r2SCAN gives germanium incorporated on the arsenic sublattice (8-fold site) in Zr3Ti4As4 (Immm) (12.5% Ge doping) a density of states within about 0.4 eV of the Fermi level of 0.646 states/eV per atom.
HSE06 gives CaCo3B2 (P6/mmm) a density of states within about 0.4 eV of the Fermi level of 0.159 states/eV per atom.
PBEsol gives a neutral lithium interstitial in BaScP2O8 (P-3m1) (36 atoms/cell) a density of states within about 0.4 eV of the Fermi level of 0.618 states/eV per atom.
r2SCAN+SOC predicts that MoBiO4 (Pnc2) has a density of states within about 0.4 eV of the Fermi level of 0.169 states/eV per atom, a largest spin moment on one atom of 0.788 μB and a largest orbital moment on one atom, in size of 0.020 μB.
HSE06 gives a neutral vacancy on the gold sublattice in InAuAs2 (C2/m) (36 atoms/cell) a density of states within about 0.4 eV of the Fermi level of 0.232 states/eV per atom.
mBEEF predicts that Co2NiAl3 (P4/mmm) has a density of states within about 0.4 eV of the Fermi level of 0.507 states/eV per atom.
r2SCAN gives Sc2Ru3Co (R-3m) a density of states within about 0.4 eV of the Fermi level of 0.839 states/eV per atom, a spin polarisation near the Fermi level of -17.93 % and a largest spin moment on one atom of 1.462 μB.
HSE06 predicts that a neutral Ti vacancy (site 3 of 4) in Ti4NbCN4 (R3m) (40-atom cell) has a density of states within about 0.4 eV of the Fermi level of 0.284 states/eV per atom.
r2SCAN gives neutral antisite platinum on the antimony sublattice (site 2 of 3) in Sr2PtNi3Sb4 (P-4m2) (30 atoms/cell) a density of states within about 0.4 eV of the Fermi level of 0.577 states/eV per atom.
HSE06 predicts that Ru7B3 (P63mc) has a density of states within about 0.4 eV of the Fermi level of 0.607 states/eV per atom.
r2SCAN+rVV10 predicts that YRu4P2 (P4_2/mnm) has a density of states within about 0.4 eV of the Fermi level of 0.712 states/eV per atom.
r2SCAN+SOC predicts that ScNb2Rh9 (P4/mmm) has a density of states within about 0.4 eV of the Fermi level of 0.754 states/eV per atom.
WC predicts that CrRu3Al2 (Cmmm) has a density of states within about 0.4 eV of the Fermi level of 0.639 states/eV per atom, a spin polarisation near the Fermi level of 40.64 % and a largest spin moment on one atom of 1.166 μB.
WC gives gallium incorporated on the platinum sublattice (next to 3 Pt and 3 Te) in mitrofanovite Pt3Te4 (1 of 12 replaced) a density of states within about 0.4 eV of the Fermi level of 0.367 states/eV per atom.
r2SCAN+D3(BJ) gives lanthanum incorporated on the tantalum sublattice in 2H-TaSe2 (P6_3/mmc) (1 of 8 replaced) (remark: doubtful: the cells may differ in a second way, such as a distortion that only some of them made, so their differences needn't come from the stated change) a density of states within about 0.4 eV of the Fermi level of 0.449 states/eV per atom.
rev-vdW-DF2 gives ScV4Al8 (I4/mmm) a density of states within about 0.4 eV of the Fermi level of 0.716 states/eV per atom.
r2SCAN gives a neutral vacancy on the chromium sublattice in Mo2CrIr5 (Amm2) (32 atoms/cell) a density of states within about 0.4 eV of the Fermi level of 0.687 states/eV per atom.
HSE06 gives Ti2NbTaCo4Si4 (Pmm2) a density of states within about 0.4 eV of the Fermi level of 0.453 states/eV per atom.
r2SCAN predicts that HfPtZn (P2_1/m) has a density of states within about 0.4 eV of the Fermi level of 0.387 states/eV per atom.
PBEsol predicts that MgSc2Pd3 (P4/mmm) has a density of states within about 0.4 eV of the Fermi level of 0.534 states/eV per atom.
r2SCAN+SOC predicts that barium incorporated on the strontium sublattice (12-fold site) in Sr2Mg5Si3 (Cmm2) (1 of 6 replaced) has a density of states within about 0.4 eV of the Fermi level of 0.250 states/eV per atom.
r2SCAN predicts that neutral interstitial titanium in Ti3N (R-3c) (32 atoms/cell) has a density of states within about 0.4 eV of the Fermi level of 0.731 states/eV per atom.
SG4 predicts that Zr substituting for Hf (site 2 of 2) in SrHf3As4 (P63/mmc) (1 in 18) has a density of states within about 0.4 eV of the Fermi level of 0.363 states/eV per atom.
PBEsol predicts that lead incorporated on the aluminum sublattice (site 3 of 3) in HfNi4Al3 (P4/mmm) (1 of 12 replaced) has a density of states within about 0.4 eV of the Fermi level of 0.531 states/eV per atom.